Within transition-state theory on optB88-vdW//r2SCAN+rVV10, the reaction Mo(CO)6 → Mo(CO)5* + CO at a full inhibitor layer of butyltrihydroxysilane (bound by Si(nBu)(OH)3 + NH2* → SiC4H11O3* + NH3; 3.4 per nm²), less one molecule per cell, on amorphous Si3N4 film surface with NH2 and NH site densities of 4.3 and 4.3 nm⁻², respectively (1.16 nm² cell, gas at 10 Pa) (remark: not checked against measurements; from a constrained structure, not a true saddle; its edge-sharing tetrahedra may be unusually reactive; one patch of a glass that a learned potential made; the reference layer relaxed to a lower form; the slab has a lower form; with estimated vibrations) is found to have a log10 of the net rate per site in s⁻¹ at 150 °C, ignoring competing reactions of -7.6, a log10 of the net rate per site in s⁻¹ at 250 °C, ignoring competing reactions of -6.1 and a log10 of the net rate per site in s⁻¹ at 350 °C, ignoring competing reactions of -5.2.
Within transition-state theory on ωB97M-V//r2SCAN+rVV10, the reaction O-H* + Ru(EtCp)2 → O-Ru(EtCp)* + EtCpH (Ru(EtCp)2 = bis(ethylcyclopentadienyl)ruthenium) on amorphous Al2O3 with 7.2 OH/nm² (1.11 nm² cell, gas at 10 Pa) (remark: r2SCAN+rVV10 missed its lab check on sticking probabilities; includes a surface proton's move; one patch of a glass that a learned potential made; the slab has a lower form) is found to have a log10 of the net rate per site in s⁻¹ at 150 °C, ignoring competing reactions of -15.5, a log10 of the net rate per site in s⁻¹ at 250 °C, ignoring competing reactions of -12.8, a log10 of the net rate per site in s⁻¹ at 350 °C, ignoring competing reactions of -11.1 and a log10 of the net rate per site in s⁻¹ at 450 °C, ignoring competing reactions of -9.9.
Within transition-state theory on optB88-vdW//r2SCAN+rVV10, the reaction HfCl4 → HfCl3* + Cl* at a full inhibitor layer of p-toluidine (bound by toluidine → C7H8N* + ½ H2; 2.0 per nm²) on bare W(110) (1.48 nm² cell, gas at 10 Pa) (remark: not checked against measurements; an unconfirmed saddle; the product can fall back, so it assumes a further step that takes 1 s; with estimated vibrations) is found to have a log10 of the net rate per site in s⁻¹ at 150 °C, ignoring competing reactions of -8.3, a log10 of the net rate per site in s⁻¹ at 250 °C, ignoring competing reactions of -8.7 and a log10 of the net rate per site in s⁻¹ at 350 °C, ignoring competing reactions of -9.5.
Within transition-state theory on optB88-vdW//r2SCAN+rVV10, the reaction HfCl4 → HfCl4* (between the inhibitors) at a full inhibitor layer of butanal (bound by butanal → C4H7O* + ½ H2; 3.8 per nm²) on clean Ru(0001) (1.57 nm² cell, gas at 10 Pa) (remark: not checked against measurements; from a constrained structure, not a true saddle; the inhibitors move aside, over an unknown barrier; the top may be a constrained point on the way into the layer; with estimated vibrations) is found to have a log10 of the net rate per site in s⁻¹ at 150 °C, ignoring competing reactions of 4.0, a log10 of the net rate per site in s⁻¹ at 250 °C, ignoring competing reactions of 3.4 and a log10 of the net rate per site in s⁻¹ at 350 °C, ignoring competing reactions of 2.9.
The reaction [C5H7O2]* + Ru(tmm)(CO)3 → [C5H7O2]Ru(tmm)(CO)2* + CO (Ru(tmm)(CO)3 = tricarbonyl(trimethylenemethane)ruthenium) at a full inhibitor layer of acetylacetone (enol) (bound by Hacac + OH* → C5H7O2* + H2O; 3.3 per nm²), less one molecule per cell, on amorphous HfO2 with 6.7 OH/nm² (1.19 nm² cell, gas at 10 Pa) was studied in transition-state theory on rev-vdW-DF2//r2SCAN+rVV10 (remark: not checked against measurements; an unconfirmed saddle; one patch of a glass that a learned potential made; with estimated vibrations), where its log10 of the net rate per site in s⁻¹ at 150 °C, ignoring competing reactions equals -23.6, its log10 of the net rate per site in s⁻¹ at 250 °C, ignoring competing reactions equals -19.2 and its log10 of the net rate per site in s⁻¹ at 350 °C, ignoring competing reactions equals -16.2.
Within transition-state theory on r2SCAN+rVV10, the reaction RuO4 → RuO3* + O* at a full inhibitor layer of iodoethane (bound by EtI → C2H5* + I*; 2.7 per nm²), less one molecule per cell, on bare Cu(111) (1.48 nm² cell, gas at 10 Pa) (remark: not checked against measurements; the product can fall back, so it assumes a further step that takes 1 s; with estimated vibrations) is found to have a log10 of the net rate per site in s⁻¹ at 150 °C, ignoring competing reactions of -5.6, a log10 of the net rate per site in s⁻¹ at 250 °C, ignoring competing reactions of -4.4 and a log10 of the net rate per site in s⁻¹ at 350 °C, ignoring competing reactions of -3.6.
Within transition-state theory on ωB97M-V//r2SCAN+rVV10, the reaction O-H* + Ta(NMe2)5 → O-Ta(NMe2)4* + HNMe2 (Ta(NMe2)5 = pentakis(dimethylamido)tantalum) at a full inhibitor layer of (dimethylamino)trimethylsilane (bound by SiMe3(NMe2) + H* → SiC3H9* + C2H7N; 0.7 per nm²) on methylated amorphous SiO2 (a model of SiOCH), with 2.8 Si-CH3 and 1.4 OH per nm² (1.45 nm² cell, gas at 10 Pa) (remark: not checked against measurements; one patch of a glass that a learned potential made; the slab may have a lower form; with estimated vibrations) is found to have a log10 of the net rate per site in s⁻¹ at 150 °C, ignoring competing reactions of -3.5, a log10 of the net rate per site in s⁻¹ at 250 °C, ignoring competing reactions of -3.2 and a log10 of the net rate per site in s⁻¹ at 350 °C, ignoring competing reactions of -3.0.
The reaction Ru(EtCp)(dmpd) → Ru(dmpd)* + EtCp* (Ru(EtCp)(dmpd) = (2,4-dimethylpentadienyl)(ethylcyclopentadienyl)ruthenium) at a full inhibitor layer of butanethiol (bound by BuSH → C4H9S* + ½ H2; 5.6 per nm²), less one molecule per cell, on bare TiN(100) surface (1.78 nm² cell, gas at 10 Pa) was studied in transition-state theory on r2SCAN+rVV10 (remark: not checked against measurements; from a constrained structure, not a true saddle; its electronic state is in doubt; the final products' energy is unknown; the reference layer relaxed to a lower form; with estimated vibrations), where its log10 of the net rate per site in s⁻¹ at 150 °C, ignoring competing reactions equals -72.2, its log10 of the net rate per site in s⁻¹ at 250 °C, ignoring competing reactions equals -58.6 and its log10 of the net rate per site in s⁻¹ at 350 °C, ignoring competing reactions equals -49.4.
The reaction Mo(CO)5* + H2 → Mo(CO)5(H2) (which leaves the surface) on hydroxylated monoclinic ZrO2(-111), with 4.5 bridging OH per nm², carrying the product of Mo(CO)6 → Mo(CO)5* + CO (1.33 nm² cell, gas at 10 Pa) was studied in transition-state theory on rev-vdW-DF2//r2SCAN+rVV10 (remark: not checked against measurements), where its log10 of the net rate per site in s⁻¹ at 150 °C, ignoring competing reactions equals -6.8, its log10 of the net rate per site in s⁻¹ at 250 °C, ignoring competing reactions equals -4.9, its log10 of the net rate per site in s⁻¹ at 350 °C, ignoring competing reactions equals -3.6 and its log10 of the net rate per site in s⁻¹ at 450 °C, ignoring competing reactions equals -2.6.
The reaction C2H5O* → C2H4O + H* at a full inhibitor layer of ethanol (bound by EtOH + OH* → C2H5O* + H2O; 3.4 per nm²) on a-MoO3 surface (4.1 OH nm⁻²) representing the native oxide of molybdenum (1.46 nm² cell) was studied in transition-state theory on optB88-vdW//r2SCAN+rVV10 (remark: r2SCAN+rVV10 missed its lab check on layers' densities and losses; an upper limit; from a constrained structure, not a true saddle; one patch of a glass that a learned potential made; the loss may only thin the layer; with estimated vibrations), where its log10 of the net rate per site in s⁻¹ at 150 °C, ignoring competing reactions equals 0.2, its log10 of the net rate per site in s⁻¹ at 250 °C, ignoring competing reactions equals 2.9, its log10 of the net rate per site in s⁻¹ at 350 °C, ignoring competing reactions equals 4.7 and its log10 of the net rate per site in s⁻¹ at 450 °C, ignoring competing reactions equals 5.9.
The reaction Ge-H* + SiH3Cl → Ge-SiH3* + HCl on Ge(100)-(2×1), with one H on each dimer atom (1.28 nm² cell, gas at 10 Pa) was studied in transition-state theory on ωB97M-V//r2SCAN+rVV10 (remark: r2SCAN+rVV10 missed its lab check on sticking probabilities; with estimated vibrations), where its log10 of the net rate per site in s⁻¹ at 150 °C, ignoring competing reactions equals -17.2, its log10 of the net rate per site in s⁻¹ at 250 °C, ignoring competing reactions equals -13.6, its log10 of the net rate per site in s⁻¹ at 350 °C, ignoring competing reactions equals -11.1 and its log10 of the net rate per site in s⁻¹ at 450 °C, ignoring competing reactions equals -9.2.
Within transition-state theory on r2SCAN+rVV10, the reaction MoO2Cl2 → MoO2Cl* + Cl* at a full inhibitor layer of acetylacetone (enol) (bound by Hacac → C5H7O2* + ½ H2; 3.3 per nm²), less one molecule per cell, on clean Mo(110) (1.54 nm² cell, gas at 10 Pa) (remark: not checked against measurements; from a constrained structure, not a true saddle; its electronic state is in doubt; the product can fall back, so it assumes a further step that takes 1 s; with estimated vibrations) is found to have a log10 of the net rate per site in s⁻¹ at 250 °C, ignoring competing reactions of -4.5, a log10 of the net rate per site in s⁻¹ at 400 °C, ignoring competing reactions of -3.5 and a log10 of the net rate per site in s⁻¹ at 550 °C, ignoring competing reactions of -2.8.
The reaction Si-H* + GeCl4 → Si-GeCl3* + HCl on H-terminated Si(100)-(2×1), one H per surface dimer atom (1.18 nm² cell, gas at 10 Pa) was studied in transition-state theory on rev-vdW-DF2//r2SCAN+rVV10 (remark: this method missed its lab check on sticking probabilities; other bonds change too; with estimated vibrations), where its log10 of the net rate per site in s⁻¹ at 150 °C, ignoring competing reactions equals -12.5, its log10 of the net rate per site in s⁻¹ at 250 °C, ignoring competing reactions equals -9.8, its log10 of the net rate per site in s⁻¹ at 350 °C, ignoring competing reactions equals -8.0 and its log10 of the net rate per site in s⁻¹ at 450 °C, ignoring competing reactions equals -6.7.
Within transition-state theory on rev-vdW-DF2//r2SCAN+rVV10, the reaction HfCl4 → HfCl3* + Cl* at a full inhibitor layer of bis(dimethylamino)dimethylsilane (bound by SiMe2(NMe2)2 → SiC4H12N* + C2H6N*; 1.3 per nm²) on bare C54 TiSi2(001) surface (1.57 nm² cell, gas at 10 Pa) (remark: not checked against measurements; from a constrained structure, not a true saddle; other bonds change too; the rate leaves out the wait in a deeper state, so may be far too fast; the slab has a lower form; the top may be a constrained point on the way into the layer; with estimated vibrations) is found to have a log10 of the net rate per site in s⁻¹ at 150 °C, ignoring competing reactions of 0.1, a log10 of the net rate per site in s⁻¹ at 250 °C, ignoring competing reactions of 0.0 and a log10 of the net rate per site in s⁻¹ at 350 °C, ignoring competing reactions of 0.0.
Within transition-state theory on r2SCAN+rVV10, the reaction RuCpEt(CO)2 → Ru(C5H5)Et(CO)* + CO (RuCpEt(CO)2 = dicarbonyl(cyclopentadienyl)(ethyl)ruthenium) on amorphous TiO2 with 4.1 OH/nm² (1.46 nm² cell, gas at 10 Pa) (remark: this method missed its lab check on sticking probabilities; one patch of a glass that a learned potential made; with estimated vibrations) is found to have a log10 of the net rate per site in s⁻¹ at 150 °C, ignoring competing reactions of -16.0, a log10 of the net rate per site in s⁻¹ at 250 °C, ignoring competing reactions of -13.3, a log10 of the net rate per site in s⁻¹ at 350 °C, ignoring competing reactions of -11.4 and a log10 of the net rate per site in s⁻¹ at 450 °C, ignoring competing reactions of -10.0.